Computed values

SnInO2 (space group R-3m, No. 166)
functional: DFT-PBEsol
B_0: 117 GPa

VLiN2 (space group I-42d, No. 122)
functional: DFT-HSE06
B_0: 94 GPa